Computed values

At the rev-vdW-DF2 level, the reaction Ti(CH3CH(CH3)O)3(NH3)* → Ti(CH3CH(CH3)O)2(NH3)* + CH3CH(CH3)O* on N/Ti-terminated TiN(100) shows a length of the breaking Ti-O bond in the transition state of 3.44 Å, a transition-state imaginary-mode wavenumber with immobile slab atoms, sign dropped of 64 cm⁻¹, a net Bader charge of the adsorbate at the transition state of -0.65 e and a zero-point vibrational energy correction to the forward reaction barrier of -0.04 eV.